At the r2SCAN+rVV10 level, AsMnNaO4 (Pnma) shows a density of 4.11 g/cm3, a formation energy with respect to competing phases of -5 meV/atom and an E_coh per atom of 4.57 eV per atom.
According to DFT-r2SCAN, praseodymium disilicide (I41/amd) (remark: 4f moments left out) has a magnetic moment per atom of 0.00 Bohr magnetons per atom.
According to PBE0, bismuth(III) arsenate (I41/a) has a magnetic moment per atom of 0.00 Bohr magnetons per atom.
At the the study of a defect (r2SCAN, against HSE06's band edges) level, a Cl interstitial in LaO6Y3 (Ia-3) shows a defect formation energy E_f (E_F at midgap, most favorable chemical potentials) of 3.08 eV and a midgap interstitial formation energy E_form relative to the elemental phase of 1.20 eV.